r²SCAN+rVV10 gives Ba4BiTe2 [I41/amd] a saturation magnetisation μ_0M_s of 0.034 T and a degree of spin polarisation at the Fermi energy of 47 %. r²SCAN+rVV10 gives triclinic KSbSe2 [P-1, No. 2] a formation enthalpy of -0.81 eV/atom. r2SCAN meta-GGA gives tetragonal CaNi2Ga2B [P4/mmm, No. 123] a Ni quadrupolar coupling constant CQ (absolute value) of 3.76 MHz, a maximum nickel nuclear quadrupole resonance (NQR) frequency of 2.00 MHz, a zz component of the Ga electric-field-gradient tensor in its principal axis system of -1.11 ×10²¹ V/m², a Ga quadrupolar asymmetry parameter ηQ of 0.00, a Ga quadrupolar coupling constant CQ (absolute value) of 4.59 MHz and a maximum gallium nuclear quadrupole resonance (NQR) frequency of 2.30 MHz. r²SCAN shifted to the HSE06 gap predicts that ZrAs2O7 [P21/c] has an index of refraction for b-polarized light (589 nm) of 1.71, a refractive index at 589 nm nearly normal to the ab plane of 1.71 and a 589 nm refractive index along an indicatrix axis inclined at 4° to a of 1.73. r2SCAN meta-GGA gives tetragonal Ti2CuAu [P4mm, No. 99] an absorption cross section per unit volume of a small sphere in water from 400 to 700 nm of 13 μm²/μm³ and an absorption cross section per unit volume of a small sphere in water from 700 to 1350 nm of 4.0 μm²/μm³. r2SCAN meta-GGA gives hexagonal YHfCu2Ga2 [P-6m2, No. 187] a logarithmic volume derivative of the magnetic moment of 0.06 and a bulk modulus (K) of 105 GPa. r2SCAN meta-GGA predicts that W3Mo2Cr [Cmmm] has a magnetic moment per atom of 0.03 μB per atom. r2SCAN meta-GGA predicts that Cs3Ca2PbF9 [P-3m1] has a conduction-band density-of-states effective mass of 1.1 mₑ, an effective conduction band density of states (300 K) of 2.7e+19 cm⁻³, an energy distance from the lowest conduction band to the next of 0.07 eV, a hole effective mass mp* of 20 mₑ, a valence-band density-of-states effective mass of 16 mₑ and a VB effective density of states at room temperature of 1.7e+21 cm⁻³. r2SCAN meta-GGA gives orthorhombic ZrRhIn2 [Cmcm, No. 63] a G of 44.4 GPa, an E of 117 GPa, a Poisson's ratio of 0.32, a density of 8.76 g/cm³, a bulk modulus (K) of 110 GPa and an elastic anisotropy (universal index) of 1.3. r²SCAN shifted to the HSE06 gap predicts that monoclinic Cu2NpSb2O4Se2 [C2/m, No. 12] has a long-wavelength refractive index of 2.92, a high-frequency relative permittivity of 8.51, a refractive index n (λ = 589 nm) of 3.30, a static electronic birefringence of 0.503, a birefringence at 589 nm of 0.728 and a direct absorption onset at α = 1 μm⁻¹ of 1.57 eV. r²SCAN shifted to the HSE06 gap gives orthorhombic La2MgZnS5 [Cmc21, No. 36] a long-wavelength refractive index of 2.53, a high-frequency relative permittivity of 6.42, a refractive index n (λ = 589 nm) of 2.70, a static electronic birefringence of 0.017, a birefringence at 589 nm of 0.015 and a direct absorption onset at α = 1 μm⁻¹ of 2.56 eV. r2SCAN meta-GGA predicts that trigonal KGaW2O8 [P-3m1, No. 164] has an in-plane (ab) electron effective mass of 2.4 mₑ and a c-axis electron effective mass of 22 mₑ.